With PBEsol + dilute-defect thermodynamics, we obtain for orthorhombic zirconium monosilicide (Cmcm, no. 63) (0.2 at.% excess Zr) (remark: the same calculation in r2SCAN missed its lab check on diffusion in compounds; a lower path may exist) an effective activation energy at 300 °C of diffusion by the Zr interstitial, formation plus migration (along b) of 7.58 eV.